{"formula": "tetragonal Pd₉ZrSb₂", "sg": "P4/mmm", "case": "Zr(Sb) (q = 0), 24-atom simulation cell, with respect to the elemental phases", "xc": "LAK", "remark": "doubtful: it includes the strain energy of another functional's geometry", "formation energy E_f [eV]": -1.58}
{"formula": "tetragonal Sn₃Ge₅", "sg": "P4̄m2", "xc": "r²SCAN", "lattice constant a [Å]": 4.255, "lattice parameter c [Å]": 12.05}